Simulation summary

Crystal; Space group; Method; Volume [Å³ per atom]
Rb2WF4Cl2; P4/mmm, #123; PBE; 23
Ti4MgZnS8; F-43m, #216; PBEsol; 18
ordered PtS0.75Se1.25; P3m1, #156; optB88-vdW; 21
TmVP4; Pbam, #55; PBE; 18